Simulation summary

PBEsol gives a neutral vacancy on the Sc sublattice (9-fold site) in AsCo$_2$Sc$_5$ (Fmmm, orthorhombic) (32-atom cell) a density of states within about 0.4 eV of the Fermi level of 0.956 states/eV per atom.
LDA predicts that Mg2Zn8Se2Te5S3 (Pm) has a mean electron effective mass of 0.11 electron masses.
vdW-DF-C09 predicts that CoPt$_3$Se$_6$ (R-3, rhombohedral) has a volume of 19.7 Å³ per atom.
r2SCAN predicts that GaNiV (I4mm, tetragonal) has a density of states within about 0.4 eV of the Fermi level of 0.689 states/eV per atom.
r2SCAN predicts that a neutral vacancy on the Sc sublattice in AuNi$_4$Sc (F-43m, cubic) (24-atom cell, from the pure elements) has a formation energy of 5.19 eV.
HSE06 gives a neutral Pd-on-Si antisite defect in Pd$_8$SSi$_2$ (P-1, triclinic) (33-atom cell) a density of states within about 0.4 eV of the Fermi level of 0.335 states/eV per atom.
rigid-ion Morse (force field) gives O$_8$Sr$_2$Zr$_3$ (C2/m, monoclinic) a bulk modulus of 99 GPa.
HSE12s gives the (11-20) TaTiW surface (P3m1, trigonal) (9.0 Å film) a work function of 4.80 eV.
HISS gives the (110) Au$_4$NiY$_5$ surface (P4/mmm, tetragonal) (7.5 Å film) (remark: doubtful: it includes the strain energy of another functional's geometry) a surface energy of 1.10 J/m².
HSE06 predicts that a neutral W vacancy (site 1 of 2) in Ti2W3N5 (P-6m2) (40-atom cell) has a density of states within about 0.4 eV of the Fermi level of 0.235 states/eV per atom.
PET-OMAD-S (machine-learned potential) gives SSe$_7$Sn$_8$ (P1, triclinic) (remark: doubtful: it includes the strain energy of another functional's geometry) a formation energy of -0.44 eV per atom.
v2-sregTM predicts that CaLa$_2$Zn (P4mm, tetragonal) has a density of states within about 0.2 eV of the Fermi level of 1.220 states/eV per atom and a mean Fermi velocity of 2.722 10⁵ m/s.